Simulation summary

- Mo2SSe3 [P3m1], neutral Se-on-S antisite, 24-atom cell: PBE+D3(BJ) mean outward shift of the defect site's first shell of neighbours 0.028 Å, largest shift of a host atom 0.028 Å
- WMoGeSi3 [P21/m], neutral Si vacancy (next to 2 Ge, 2 Mo, 3 Si and 3 W), 24-atom cell: PBE mean outward shift of the defect site's first shell of neighbours -0.032 Å, largest shift of a host atom 0.147 Å
- LiMgPtSn [F-43m, #216], neutral Mg_Sn defect, 32-atom cell: PBEsol mean outward shift of the defect site's first shell of neighbours 0.009 Å, largest shift of a host atom 0.020 Å
- L12 PdAu3 [Pm-3m, #221], neutral Pd_Au defect, 32-atom cell: PBEsol mean outward shift of the defect site's first shell of neighbours -0.016 Å, largest shift of a host atom 0.025 Å
- AuMnSn [F-43m], neutral Sn vacancy, 24-atom cell: PBE mean outward shift of the defect site's first shell of neighbours -0.024 Å, largest shift of a host atom 0.024 Å
- ilmenite-type LiNbO3 [R-3], neutral Nb vacancy, 40-atom cell: PBEsol mean outward shift of the defect site's first shell of neighbours 0.335 Å, largest shift of a host atom 0.546 Å
- CdSnGe2Te2 [R3m], neutral Te vacancy (next to 3 Sn), 24-atom cell: PBE+D3(BJ) mean outward shift of the defect site's first shell of neighbours -0.461 Å, largest shift of a host atom 0.497 Å
- ordered Ga0.625Al0.375N [P3m1, #156], neutral Al_Ga defect (site 5 of 5), 48-atom cell: r2SCAN mean outward shift of the defect site's first shell of neighbours -0.050 Å, largest shift of a host atom 0.057 Å